Calculated properties

[PET-MAD-S 1.6+D3(BJ) (machine-learned potential)] Y2ScInN4 (R3m): bulk modulus = 170 GPa
[PET-OMat-S (machine-learned potential)] Cs2LiInCl6 (P4/mmm): bulk modulus = 16 GPa
[PET-OMat-S (machine-learned potential)] Te2MoO9 (P4/mmm, No. 123): bulk modulus = 158 GPa
[MACE-MPA-0 (machine-learned potential)] ordered ZnS0.8Se0.2 (Cm, No. 8): bulk modulus = 68 GPa
[PET-OMat-S (machine-learned potential)] In2GaAl3N6 (Cm, No. 8): bulk modulus = 159 GPa
[MACE-MPA-0 (machine-learned potential)] LiCrS2 (C2/m): bulk modulus = 67 GPa
[PET-OMAD-S (machine-learned potential)] ZrWC (Ima2, No. 46): bulk modulus = 246 GPa
[r²SCAN+rVV10] Sn7Si (P-43m): bulk modulus = 49 GPa